Simulation summary

trigonal ThOsI [No. 164] by PBEsol -> enthalpy of formation -0.65 eV per atom
cubic LiRaBr3 [No. 221] by r²SCAN+rVV10 -> enthalpy of formation -2.16 eV per atom
orthorhombic RbMoOCl5 [No. 44] by r²SCAN+rVV10 -> enthalpy of formation -1.53 eV per atom
Li2MgSiS4 [Pmn21] by r2SCAN -> enthalpy of formation -1.34 eV per atom
monoclinic Cd(IO3)2 [No. 4] by PBEsol -> enthalpy of formation -0.59 eV per atom
trigonal Mg3Hf2Zr [No. 164] by PBEsol -> enthalpy of formation 0.01 eV per atom
δ-CsSnI3 by r²SCAN+rVV10 -> enthalpy of formation -1.07 eV per atom
tetragonal Ca2Sb [No. 139] by optB86b-vdW -> enthalpy of formation -0.96 eV per atom
rhombohedral PbCd(CO3)2 [No. 148] by r2SCAN -> enthalpy of formation -1.48 eV per atom
SnP [P-3m1], no spin by r2SCAN -> enthalpy of formation 0.03 eV per atom
monoclinic ordered Rb0.8K1.2TlCl3 [No. 12] by r²SCAN+rVV10 -> enthalpy of formation -1.91 eV per atom
Cu2MnSb [R-3m] by r2SCAN -> enthalpy of formation 0.15 eV per atom